Simulation summary

We ran r2SCAN on PtCu₅Al₂ [R3̄m] and found that its crystal density is 9.352 g cm⁻³, its average nearest-neighbour interatomic distance is 2.474 Å, its a-axis lattice constant is 4.142 Å, its cell parameter along the c axis is 20.32 Å and its average distance from the Pt site to its 14 nearest neighbors is 2.720 Å.
We ran PBEsol on CsYNi₄As₄ [C2/m] and found that its N(E) within ~0.2 eV of E_F is 0.615 states/eV per atom.
When Ga₂AlAsSb₂ [P3m1] is calculated with LDA (remark: doubtful), the VRH shear modulus G is 32.92 GPa, the E_Hill is 83.45 GPa, the elastic stiffness coefficient c11 is 105.9 GPa, the elastic stiffness coefficient c12 is 41.72 GPa, the elastic stiffness coefficient c13 is 30.45 GPa and the elastic stiffness coefficient c33 is 121.4 GPa.
When In₃GaS₄ [Cmmm] is calculated with revPBE, the N(E) within ~0.2 eV of E_F is 0.340 states/eV per atom.